First-principles data

| crystal | system | theory | remark | result |
|---|---|---|---|---|
| Sb(0001)–1L-Sb<sub>2</sub>Te<sub>3</sub> interface | - | r²SCAN+rVV10 with HSE06 band edges | this method failed a lab check: a barrier's change between two contacts, against spectra | electron barrier -0.24 eV; hole barrier 0.974 eV |
| Ta(110) on PtSi(011) (MnP type) | - | r²SCAN+rVV10 | this method failed its lab check | work of separation 3.74 J/m²; work of adhesion (at most twice the metal's surface energy) 3.74 J/m²; contact angle 72 degrees |
| junction between AlGaAs (Al content 25%) and GaAsP (P content 25%), coherently strained to (001)-oriented GaAs | - | HSE06 + SOC | - | electron barrier from the first layer into the second -0.041 eV; hole barrier from the first layer into the second -0.076 eV; theoretical first layer's gap 1.623 eV; theoretical second layer's gap 1.506 eV |
| CoSi(100) [P2<sub>1</sub>3] contact to LiI(100) [Fm-3m] | - | r²SCAN+rVV10 with HSE06 band edges | this method failed a lab check: a barrier's change between two metals on one substrate | electron barrier 2.04 eV; hole barrier 2.93 eV |
| substitutional N on the Si site at the C49-TiSi<sub>2</sub>(010)/Si(001) interface | 1.69·10¹⁴ at./cm² | DFT-HSE06 | another sort of site lies lower; the contact is strongly strained; an idealized interface; the same calculation in r2SCAN failed its lab check | energy relative to the main interface site (in place of Si, in the interior of Si) 2.49 eV; energy relative to the main interface site (in place of Si, in the third atomic layer of Si) 1.91 eV; energy relative to the main interface site (as an interstitial, in the interface) -0.37 eV; energy relative to the main interface site (in place of Si, in the first atomic layer of C49-TiSi2) 0.00 eV; energy relative to the main interface site (in place of Si, in the interior of C49-TiSi2) 2.64 eV |
| Ba0.5Sr0.5Hf0.25Ti0.75O3/SrSnO3 on GdScO3(001) | - | a dielectric-dependent hybrid + SOC | - | hole barrier from the first layer into the second 0.775 eV; theoretical first layer's gap 3.564 eV; theoretical second layer's gap 4.499 eV |
| SnF<sub>3</sub>(100) [Fm-3m] with an YNiBi(100) [F-43m] overlayer | - | r²SCAN+rVV10 | - | work of separation 1.00 J/m²; shortest distance across 2.27 Å; interface dipole -0.89 eV |
| Cd contact to H-terminated diamond(001) | - | r²SCAN with HSE06 band edges | this method failed its lab check | electron barrier 4.85 eV; hole barrier 0.45 eV |
| PbSe(110) [Fm-3m] with a P<sub>2</sub>O<sub>5</sub>(100) [Pnma] overlayer | - | r²SCAN+rVV10 | - | work of separation 0.13 J/m²; shortest distance across 3.01 Å; interface dipole -0.11 eV |
| P4mm BaTiO3(100) on F-43m TiPtGe(110) | - | r²SCAN+rVV10 with HSE06 band edges | - | valence offset (film less substrate) -2.95 eV; conduction offset (film less substrate) -1.17 eV |
| Sb2Te2Se on InSe | - | r²SCAN+rVV10 | - | binding energy 13.28 meV/Å²; spacing 3.563 Å; interface dipole -0.061 eV |
| Pd(100)–1L-BiOCl interface | - | r²SCAN+rVV10 | - | unrelaxed work of separation 0.756 J/m²; spacing 2.151 Å; work function of the contact 5.184 eV; change of vacuum level on adding the sheet -0.505 eV |
| P4/mmm CoPt(001) on F-43m TiPtGe(100) | - | r²SCAN+rVV10 | this method failed a lab check: work of separation | work of separation 3.35 J/m² |
| LaSb(100) [Fm-3m] with a Nb(100) [Im-3m] overlayer | - | r²SCAN+rVV10 | - | work of separation 2.47 J/m²; shortest distance across 3.01 Å; contact potential -0.19 eV |
| BaTiO<sub>3</sub>(11-20) [R3m] with a BaAu<sub>2</sub>P<sub>4</sub>(001) [Fddd] overlayer | - | r²SCAN+rVV10 | - | shortest distance across 1.67 Å |
| IrTa on amorphous HfO2 | - | DFT-r2SCAN | a learned potential made the glass; this method failed a lab check: effective work function on HfO₂ | effective work function 3.976 eV |